When niobium phosphide(110) surface in I4_1md (3.5 Å thin film) is calculated with DFT-PBE, the mean NN distance is 2.462 Å, the slab thickness d between the centres of the outermost atoms is 2.794 Å and the shortest nearest-neighbor distance is 2.440 Å.

We ran DFT-PBE on Co1 Ga3(100) surface in P4_2/mnm (9.4 Å thin film) and found that its mean NN distance is 2.382 Å, its slab thickness d between the centres of the outermost atoms is 8.188 Å and its shortest nearest-neighbor distance is 2.317 Å.

When ordered NbW0.5Mo1.5(010) surface in Cmm2 (6.8 Å thin film) is calculated with DFT-PBEsol, the mean NN distance is 2.689 Å, the slab thickness d between the centres of the outermost atoms is 4.604 Å and the shortest nearest-neighbor distance is 2.637 Å.

We ran PBE+D3(BJ) on a nanosheet of niobium diselenide in R-3m (layer count 2) and found that its mean NN distance is 2.595 Å, its vertical distance between the top and bottom atoms is 9.738 Å and its mean layer spacing is 6.352 Å.